Calculated properties

- SnSi$_{3}$C$_{2}$Ge$_{2}$ [Pmm2]: MACE-MPA-0 (machine-learned potential) (remark: doubtful: it relaxed to a cell whose proportions differ from the given one's by over 8%) minimum optical phonon frequency ω$_{min}$ at the Γ point (imaginary modes negative) 40.59 cm⁻¹
- WN [P63mc], -2.4% biaxial strain in the (0001) plane: PET-MAD-S 1.6 (machine-learned potential) minimum optical phonon frequency ω$_{min}$ at the Γ point (imaginary modes negative) 85.53 cm⁻¹
- Ba$_{2}$SrSO$_{6}$ [Fm$\bar{3}$m]: GGA-PBEsol minimum optical phonon frequency ω$_{min}$ at the Γ point (imaginary modes negative) 113.6 cm⁻¹, mean electronic dielectric constant ε$_{∞}$ 4.194, directionally averaged long-wavelength refractive index 2.048, birefringence n$_{∥}$ − n$_{⊥}$ relative to the optic axis 0.000
- SnSi$_{3}$O$_{8}$ [C2]: GGA-PBEsol minimum optical phonon frequency ω$_{min}$ at the Γ point (imaginary modes negative) 62.20 cm⁻¹
- Ge2TiZrO6 [P4/mmm]: SevenNet-l3i5 (machine-learned potential) minimum optical phonon frequency ω$_{min}$ at the Γ point (imaginary modes negative) -314.0 cm⁻¹
- Pt$_{6}$GeSi$_{2}$ [P$\bar{6}$2m]: PET-OMat-S (machine-learned potential) minimum optical phonon frequency ω$_{min}$ at the Γ point (imaginary modes negative) -72.27 cm⁻¹
- Sn$_{5}$GePb$_{4}$ [Imm2]: PET-MAD-S 1.6 (machine-learned potential) minimum optical phonon frequency ω$_{min}$ at the Γ point (imaginary modes negative) 22.63 cm⁻¹
- LuScAl$_{2}$O$_{6}$ [Fm$\bar{3}$m]: GGA-PBE minimum optical phonon frequency ω$_{min}$ at the Γ point (imaginary modes negative) -357.4 cm⁻¹
- Al$_{2}$SbAs [P$\bar{4}$m2]: PET-OMAD-S (machine-learned potential) minimum optical phonon frequency ω$_{min}$ at the Γ point (imaginary modes negative) 77.66 cm⁻¹
- SnSi$_{3}$Ge$_{4}$ [P$\bar{4}$m2], -0.8% uniaxial strain parallel to [001]: GFN1-xTB (tight binding) minimum optical phonon frequency ω$_{min}$ at the Γ point (imaginary modes negative) 39.94 cm⁻¹
- Cd$_{3}$MgS$_{2}$Se$_{2}$ [Cmm2]: GGA-PBEsol minimum optical phonon frequency ω$_{min}$ at the Γ point (imaginary modes negative) 45.05 cm⁻¹
- TaNbCSi [R3m]: PET-OMAD-S (machine-learned potential) minimum optical phonon frequency ω$_{min}$ at the Γ point (imaginary modes negative) 129.8 cm⁻¹